formula; space group; system; theory; result
Ba2CuZn; P63/mmc; -; vdW-DF-cx; net magnetic moment μ 0.00 Bohr magnetons per atom
CaSi2B2O8; Pnma; Cl in an interstitial position (Cl(i)); the study of a defect (r2SCAN, against HSE06's band edges); "ΔH_f of the defect at E_F = E_VBM + E_g/2 in its most favorable growth limit 3.40 eV; midgap interstitial formation energy E_form relative to the elemental phase 2.20 eV"